[r2SCAN] Cu5 La3 [R-3m] (remark: the magnetic order is undecided): largest atomic moment = 0.14 μB, magnetisation = 0.03 T, size of the spin polarisation at Fermi level = 0.00 %
[r2SCAN] O6 Si1 Te1 Zn1 [P312]: density = 5.71 g/cm³, energy above competing phases = 65 meV/atom, cohesive energy = 4.61 eV/atom
[HSE06] F20 Ge1 Zn9 [C2/m]: theoretical band gap = 4.5 eV
[r2SCAN] C3 U1 Zr2 [C2/m]: bulk modulus = 224 GPa
[LDA] Ti6Pd16Al7 [Fm-3m], interstitial C: binding energy of one added C atom = 1.91 eV, volume that one added C atom takes up = 0.6 Å³, change of the cell's net moment with one C atom added = 0.00 μB
[r2SCAN] Al5 Ba2 Li1 Mg2 N8 [P-1], (100) surface (remark: about 1.0 eV more on a face of like energy): semilocal electron affinity = -0.23 eV, semilocal ionisation energy = 2.62 eV
[r2SCAN] In1 Pt3 Sn5 [Imm2], hydrogen at an interstitial site: binding energy of one added H atom = -1.03 eV, volume that one added H atom takes up = 6.6 Å³
[r2SCAN] Th4C3N [R-3m]: energy of formation = -0.8 eV per atom